Simulation summary

Task: estimate the optB88-vdW on rev-vdW-DF2 geometries result for an ordered monolayer of the phosphonic acid C10H6F17O3P (R-PO(OH)2 → RPO3* + H2, R = 1H,1H,2H,2H-perfluorodecyl) on clean Ta(110) single-crystal surface (2.61 molecules per nm², 1 per cell) (remark: not checked against measurements).
Answer: grafting energy per molecule from the vapour onto the ungrafted surface (favourable when negative) -5.06 eV

Task: estimate the optB88-vdW on rev-vdW-DF2 geometries result for an ordered monolayer of the phosphonic acid C7H9O3P (R-PO(OH)2 → RPO3H* + ½ H2, R = benzyl) on clean Al(111) single-crystal surface (4.84 molecules per nm², 2 per cell) (remark: not checked against measurements; a thicker slab binds a little more weakly).
Answer: grafting energy per molecule from the vapour onto the ungrafted surface (favourable when negative) -2.97 eV